{"formula": "SrPtO₃", "sg": "Cmcm", "xc": "r²SCAN+D3(BJ)", "remark": "doubtful", "hole effective mass (harmonic mean over directions) [m_e]": 1.888}
{"formula": "CsCaScF₆", "sg": "P6̄", "xc": "DFT (LDA)", "remark": "doubtful", "hole effective mass (harmonic mean over directions) [m_e]": 9.033}
{"formula": "Cs2BaCaZnSe4", "sg": "Cm", "xc": "AM05", "remark": "doubtful", "hole effective mass (harmonic mean over directions) [m_e]": 1.221}
{"formula": "pentalithium gallate", "sg": "P2/m", "xc": "DFT (PBEsol)", "remark": "doubtful", "hole effective mass (harmonic mean over directions) [m_e]": 1.385}
{"formula": "NaIrS2", "sg": "P-3m1", "xc": "r²SCAN+D3(BJ)-ATM", "hole effective mass (harmonic mean over directions) [m_e]": 0.902}
{"formula": "Cs3AgO", "sg": "P63/mmc", "xc": "DFT (r2SCAN)", "remark": "doubtful: two programs disagree under PBEsol", "hole effective mass (harmonic mean over directions) [m_e]": 2.682}
{"formula": "LiCuHgSnS₄", "sg": "I4̄", "xc": "DFT (PBEsol)", "hole effective mass (harmonic mean over directions) [m_e]": 0.273, "G_VRH [GPa]": 19.89, "Hill Young's modulus EH [GPa]": 53.09, "elastic tensor component C11 [GPa]": 71.36, "elastic tensor component C12 [GPa]": 47.05}
{"formula": "CsRbP₂F₈", "sg": "C2", "xc": "DFT (PBEsol)", "remark": "doubtful", "hole effective mass (harmonic mean over directions) [m_e]": 6.588}
{"formula": "CsNaZn₂Sb₂", "sg": "P3̄m1", "xc": "DFT (PBEsol)", "hole effective mass (harmonic mean over directions) [m_e]": 0.104, "G_VRH [GPa]": 19.09, "Hill Young's modulus EH [GPa]": 46.29, "elastic tensor component C11 [GPa]": 88.56, "elastic tensor component C12 [GPa]": 25.79}
{"formula": "CaMg₅N₂Bi₂", "sg": "I4/mmm", "xc": "DFT (PBEsol)", "hole effective mass (harmonic mean over directions) [m_e]": 0.072, "G_VRH [GPa]": 57.18, "Hill Young's modulus EH [GPa]": 136.6, "maximum zone-centre vibrational frequency of the computational cell [cm^-1]": 446.6, "isotropic Poisson ratio (VRH)": 0.194, "polycrystalline P-wave velocity [km s⁻¹]": 5.164}
{"formula": "Ca₂SrI₆", "sg": "P6̄2m", "xc": "vdW-DF2", "remark": "doubtful", "hole effective mass (harmonic mean over directions) [m_e]": 0.812}
{"formula": "Ga3Al4Sb7", "sg": "I-4m2", "xc": "mTASK", "hole effective mass (harmonic mean over directions) [m_e]": 0.171}
{"formula": "KNa2BP2", "sg": "I4/mmm", "xc": "TASK", "hole effective mass (harmonic mean over directions) [m_e]": 1.154}
{"formula": "ScTlGeCl6", "sg": "P312", "xc": "DFT (r2SCAN)", "hole effective mass (harmonic mean over directions) [m_e]": 2.781}
{"formula": "CsBaCl₃", "sg": "P4/mbm", "xc": "BEEF-vdW", "remark": "doubtful", "hole effective mass (harmonic mean over directions) [m_e]": 2.594}
{"formula": "BaBeSbH", "sg": "P3m1", "xc": "DFT (r2SCAN)", "hole effective mass (harmonic mean over directions) [m_e]": 0.521}